r2SCAN gives Mg2Co3Ga (space group P6_3/mmc) an energy width ΔE of the hyperbolic window of 0.00 eV and an average interband dielectric loss factor ε″ over the 800–2500 nm band of 56.
r2SCAN gives La2Pd6Si3 (space group P-62m) an energy width ΔE of the hyperbolic window of 0.00 eV and an average interband dielectric loss factor ε″ over the 800–2500 nm band of 34.
r2SCAN predicts that Cu3SnSeS3 (space group Cm) has an energy width ΔE of the hyperbolic window of 0.00 eV and an average interband dielectric loss factor ε″ over the 800–2500 nm band of 4.8.
r2SCAN predicts that AuTiS2 (space group R-3m) has an energy width ΔE of the hyperbolic window of 0.00 eV and an average interband dielectric loss factor ε″ over the 800–2500 nm band of 7.4.